amorphous In-Zn oxide (In:Zn = 1:3), O atom (bonded to 1 In and 3 Zn; 3.42 Å from the defect) at interstitial H (charge +1; as a hydroxyl; nearest metals Zn at 2.3 Å, Zn at 2.4 Å, Zn at 2.5 Å, Zn at 2.6 Å and Zn at 2.7 Å) by LAK on r²SCAN geometries (remark: such values missed their lab check; a learned potential made the glass) => ¹⁷O quadrupolar coupling constant C_Q 1.95 MHz
α-quartz O2Si in P3221, Ga_Si, M_tot = 2 μ_B at q = +1, M_tot = 1 μ_B at q = 0, metastable state at q = 0 by HSE06 (remark: such values missed their lab check) => effective phonon energy ħΩ in charge state +1, along the +1/0 configuration coordinate 32 meV, relaxation energy in charge state 0, from the equilibrium geometry of charge state +1 1.17 eV, S (q = 0, from the q = +1 geometry) 23, effective phonon energy ħΩ in charge state 0, along the +1/0 configuration coordinate 42 meV, full width at half maximum of the emission band at 0 K for electron capture at charge +1 0.57 eV
removal of one bromine atom from an isolated AsF2Br molecule to leave AsF2 by CCSD(T)//ωB97X-D3(BJ) (remark: not checked against measurements) => bond dissociation energy at 0 K 2.82 eV
(0001) surface of fluorinated α-Al2O3, 10.2 F atoms/nm², reaction Al(C2H5)* + 2 F* → Al vacancy + AlF2(C2H5)(g) at a top Al atom (originally bonded to 3 F and 3 O), surface: rebuilt, cell area: 1.37 nm² by r²SCAN+rVV10 (remark: not checked against measurements; a state may be metastable; the starting site has a lower form; the surface has many rebuilt forms, and lower ones may exist) => energy required for desorption of the etch product 4.66 eV
Cu2O(100) with 5.6 bridging OH per nm² (a model of copper's native oxide), reaction Ru(cymene)(chd) → Ru(cymene)* + chd (with one of the surface's OH pulled off it and onto the Ru in the product's settled form; Ru(cymene)(chd) = (1,3-cyclohexadiene)(p-cymene)ruthenium), 1.43 nm² cell by r²SCAN+rVV10 => r(Ru–O) for the bond formed, product structure 1.95 Å
bixbyite In2O3, Cd_In, defect charge -1, In site with CN = 6, host d(In–O) = 2.13–2.23 Å by r²SCAN (remark: such values missed their lab check) => initial-state O 1s core-level binding-energy shift relative to the perfect crystal, averaged over 2 atoms 2.2 Å from the defect center -0.63 eV, initial-state O 1s core-level binding-energy shift relative to the perfect crystal, averaged over 4 atoms 2.3 Å from the defect center -0.64 eV
exit-channel complex of the gas-phase Co(CH2CHCH2)(CO)3 + SiH4 → Co(SiH3)(CO)3 + CH3CHCH2 silylation, 2S+1 = 1 by ωB97X-D3(BJ) => r_H–C (bond formed during the reaction) 1.10 Å, hydrogen-carbon bond order from Mayer analysis for the bond that the reaction forms 0.96
otherwise H-covered Si(111), band of the Si-Ge stretch of GeH3 bonded to Si (mixed with the motion of the slab's own bonds; one mode per cell) at the reacting site after the step GeH4(g) → GeH3* + H* (at two neighbouring top atoms (bare Si and bare Si)), 1.2 nm² cell by PBEsol (remark: the product may have lower forms) => avg. bond length (stretching bonds) 2.380 Å